First-principles data

At the HSE06 level, v_O× (next to 2 Hf) in Ba₃Hf₂VO₉ (space group P3̄m1) (30-atom simulation cell) (remark: doubtful) shows a DOS within ~0.4 eV of EF of 0.129 states/eV per atom.
According to LDA, Ta_Al (4-fold site) in brownmillerite-type Ca₂Al₂O₅ (1 of 8 replaced) has a calculated maximum gap around the Fermi energy of 1.868 eV and a calculated electronic gap between occupied and empty levels of 1.567 eV.
According to r²SCAN+rVV10, Mn_Cr in ScIn₂CrO₆ (space group R3) (1 of 4 replaced) has a M_tot per cell of 13 μ_B and a max. atomic spin moment ms of 3.470 μ_B.
At the HSE06 level, V_H× in CsH (space group P6₃/mmc) (36-atom cell, Cs-rich growth conditions) (remark: doubtful: it includes the strain energy of another functional's geometry) shows a formation energy E_f of 0.50 eV.
At the SCAN+rVV10 level, Pt₇Ag₂ (space group P3̄1m) (remark: doubtful: it includes the strain energy of another functional's geometry) shows a formation energy of 0.02 eV per atom.
At the HSE06 level, the (110) surface of Zn3Al (space group P4/mmm) (5.9 Å film) shows a calculated bandgap energy of 0.00 eV.
At the HSE06 level, Zr_Nb (site 1 of 5) in Nb₁₄ZnSn (space group P4/mmm) (1 of 28 replaced) shows a substitution energy of 0.80 eV.
According to HSE12+SOC, a 2D sheet of HgPF₆Br (space group P1) (1L) has a calculated bandgap energy of 4.18 eV.
According to BLYP, SrCaZr₂O₆ (space group Pmn2₁) has an electron effective mass of 0.83 m_0.
At the PBEsol level, Hf_Sr (11-fold site) in Sr₆PtBi₂ (space group P6̄2m) (1 of 18 replaced) shows a DOS within ~0.4 eV of EF of 0.670 states/eV per atom.
At the AM05 level, a (010)-oriented Rb₃LaCl₆ surface (space group C2/m) (thickness t = 8.0 Å) shows a conduction band minimum below the vacuum level of 1.50 eV.
At the r²SCAN level, Sr₂In₃ (space group Fdd2) shows a lattice parameter along the a axis of 11.42 Å, a length of lattice vector b of 16.74 Å and a cell length c of 6.702 Å.
At the HSE06 level, BaSr₂LaRuZnO₈ (space group Amm2) shows a mean nearest-neighbor distance dNN(Ba) of 2.567 Å.
At the r²SCAN level, Hᵢ× in ordered CaGa₀.₅Al₀.₅ (space group Cmcm) (32-atom simulation cell) shows a DOS within ~0.4 eV of EF of 0.524 states/eV per atom.
At the r²SCAN+D3(BJ) level, a (100)-oriented ordered In₀.₄Al₀.₆N surface (space group C2) (thickness t = 14.6 Å) shows an E_surf of 3.08 J/m^2.
At the HSEsol level, the (100) surface of Nb8V2Mo (space group C2/m) (15.1 Å film) (remark: doubtful: it includes the strain energy of another functional's geometry) shows an E_surf of 2.88 J/m^2.
According to HSE06, Pt_Ge× (7-fold site) in PdNi₅PtGe₄ (space group P3m1) (33-atom simulation cell) has a DOS within ~0.4 eV of EF of 0.411 states/eV per atom.
At the PBEsol level, MgIrP (space group P31m) shows a DOS within ~0.4 eV of EF of 0.265 states/eV per atom.
At the HSE06 level, MgScNi (space group Cmcm) shows a calculated bandgap energy of 0.00 eV.
Experimentally, bulk Bi2O3 (β, tetragonal, P-421c) has a band gap of 2.58 eV. At the LDA level, the (010) surface of Bi2O3 (space group Pbcn) (7.8 Å film) shows a calculated direct gap Eg,dir of 2.548 eV.
At the HISS level, a (112̄0)-oriented Sc₂InS surface (space group R3̄m) (thickness t = 5.3 Å) shows a workfunction of 3.24 eV.
At the PET-OMat-S (machine-learned potential) level, ScPdGa (space group P6̄2m) (remark: without LO-TO splitting) shows a top zone-centre optical mode of 232 1/cm.
At the vdW-DF3-opt1 level, AgZnInTe₃ (space group Cm) (remark: doubtful: it includes the strain energy of another functional's geometry) shows a formation energy of -0.27 eV per atom.
At the HSE06 level, a slab cut parallel to the (110) plane of La₄Sc (around 8 Å thick, {100} surface in the parent cubic setting, substitutional Lu on the outermost La sites) shows a workfunction of 2.77 eV.
At the vdW-DF2 level, the (11-20) surface of Ti4AuGaC2 (space group P-6m2) (7.6 Å film) shows a workfunction of 3.94 eV.
At the HISS level, a (100)-oriented Y₄CSn₂ surface (space group I4/mmm) (thickness t = 11.8 Å) shows a workfunction of 3.32 eV.
According to HSE12s, a slab cut parallel to the (100) plane of Zn₂Ge₃O₈ (~10 Å thick, indexed on the ordered crystal's axes, outermost Zn replaced by Cd) has a calculated direct gap Eg,dir of 3.768 eV.
At the v2-sregTM level, a neutral Sr-on-Ba antisite in Ba2SrZn (space group P4/mmm) (32-atom cell) shows a DOS within ~0.4 eV of EF of 1.141 states/eV per atom.
At the PBEsol+DMFT level, La_Ca× in CaLaFe₂O₆ (space group R32) (40-atom simulation cell) shows a highest long-lived on-site d-electron moment in the paramagnetic (PM) phase of 4.251 μ_B and a max. d-shell μ_inst of 4.341 μ_B.
At the HSE06 level, a (001)-oriented V₁₀Mn surface (space group C2/m) (thickness t = 9.7 Å) shows a DOS within ~0.2 eV of EF of 0.892 states/eV per atom.
According to HSE12s, ZrCu₂Sn (space group P6₃/mmc) has a calculated bandgap energy of 0.00 eV.
According to PBEsol, a neutral Pt vacancy (next to 4 Pt, 4 Ta and 4 Zn) in TaPt4Zn3 (space group P4/mmm) (32-atom cell, from the pure elements) has a formation energy E_f of 2.72 eV.